## Ca2VWO6 in P21/c
r2SCAN+U shifted to the HSE06 gap results
refractive index n (λ → ∞): 2.74
optical permittivity ε_opt: 7.51
n(589 nm): 2.55
optical birefringence (λ → ∞): 0.072
optical anisotropy Δn (589 nm): 1.566
lowest photon energy with direct absorption coefficient α_dir ≥ 1 μm⁻¹: 1.55 eV

## La5Ag2N2 in Ima2
r2SCAN+rVV10 results
average atomic basin volume of lanthanum from Bader analysis: 25.9 Å^3
average atomic basin volume of silver from Bader analysis: 39.6 Å^3
average atomic basin volume of nitrogen from Bader analysis: 17.6 Å^3

## CaMg3Rh in P21/m
r2SCAN meta-GGA results
average atomic basin volume of calcium from Bader analysis: 15.3 Å^3
average atomic basin volume of magnesium from Bader analysis: 17.1 Å^3
average atomic basin volume of rhodium from Bader analysis: 47.2 Å^3

## Rb3Na2AuP2 in P63/mmc
r2SCAN+rVV10 results
calculated Eg (direct): 0.73 eV
calculated Eg (with SOC): 0.66 eV

## C18H16CdN14O2 in P-1
r2SCAN meta-GGA results
r2SCAN gap without SOC: 3.26 eV

## Ba2SrGeO in P4/mmm
r2SCAN+rVV10 results
N_5d(EF) of Ba in states/(eV·Ba atom): 0.024
N_4d(EF) of Sr in states/(eV·Sr atom): 0.016
N_4s(EF) of Ge in states/(eV·Ge atom): 0.00
N_4p(EF) of Ge in states/(eV·Ge atom): 0.023
N_2p(EF) of O in states/(eV·O atom): 0.00

## V4AgGaC2 in P-6m2
r2SCAN meta-GGA results
E_form: -0.43 eV/atom

## Ba2Pd6GaSn in C2/m
r2SCAN meta-GGA results
calculated Eg (with SOC): 0.00 eV